Within r2SCAN+rVV10 with HSE06 band edges, cubic CdTe(110) with a tetragonal MgH2(110) overlayer is found to have a valence band offset (MgH2 relative to CdTe) of -2.01 eV and a conduction band offset (MgH2 relative to CdTe) of 1.58 eV.

tetragonal InGaSb2(112) [zincblende (110)] with a tetragonal Sm2O2Te(103) overlayer was studied in r2SCAN+rVV10 with HSE06 band edges (remark: 4f levels left out), where its valence band offset (Sm2O2Te relative to InGaSb2) equals -1.21 eV and its conduction band offset (Sm2O2Te relative to InGaSb2) equals 0.70 eV.

In experiments on the interface of ZnS with GaP, the valence band offset is 0.83 eV (GaP's edge is the higher). Within hybrid DFT (HSE06), cubic GaP(100) with a cubic ZnS(100) overlayer, lattice match 2 is found to have a valence band offset (ZnS relative to GaP) of -0.68 eV.

Within r2SCAN+rVV10 with HSE06 band edges, rhombohedral ZnTiO3(0001) with a rhombohedral Bi2GeTe4(0001) overlayer is found to have a valence band offset (Bi2GeTe4 relative to ZnTiO3) of 1.57 eV.

Within r2SCAN+rVV10 with HSE06 band edges, P-3m1 Ag2BaS2(10-11) on Pm-3m SrZrO3(100) is found to have a valence band offset (Ag2BaS2 relative to SrZrO3) of 1.70 eV and a conduction band offset (Ag2BaS2 relative to SrZrO3) of -1.17 eV.

tetragonal BaO2(001) with an orthorhombic LaGaO3(100) overlayer was studied in r2SCAN+rVV10 with HSE06 band edges, where its valence band offset (LaGaO3 relative to BaO2) equals -1.04 eV and its conduction band offset (LaGaO3 relative to BaO2) equals 0.61 eV.

Within r2SCAN+rVV10, cubic GaP(110) with a cubic AlAs(110) overlayer is found to have a valence band offset (AlAs relative to GaP) of 0.04 eV.

Within r2SCAN+rVV10 with HSE06 band edges, cubic MgTe2(100) with a trigonal Se(10-10) overlayer is found to have a valence band offset (Se relative to MgTe2) of -0.03 eV and a conduction band offset (Se relative to MgTe2) of -0.19 eV.

Within r2SCAN+rVV10 with HSE06 band edges, I4mm Pb2ZrTiO6(110) [perovskite (100)] on R-3m Cs2O(10-14) is found to have a valence band offset (Pb2ZrTiO6 relative to Cs2O) of -0.29 eV.

trigonal Si3N4(10-10) with an orthorhombic AlGaN2(100) [wurtzite (11-20)] overlayer was studied in r2SCAN+rVV10 with HSE06 band edges, where its valence band offset (AlGaN2 relative to Si3N4) equals -0.81 eV and its conduction band offset (AlGaN2 relative to Si3N4) equals -2.57 eV.

Within r2SCAN+rVV10 with HSE06 band edges, orthorhombic GeSe(001) with a cubic Si(110) overlayer is found to have a valence band offset (Si relative to GeSe) of 0.07 eV and a conduction band offset (Si relative to GeSe) of -0.15 eV.

Within r2SCAN+rVV10 with HSE06 band edges, cubic BN(110) with a cubic La2Zr2O7(110) overlayer is found to have a valence band offset (La2Zr2O7 relative to BN) of -0.91 eV and a conduction band offset (La2Zr2O7 relative to BN) of -1.15 eV.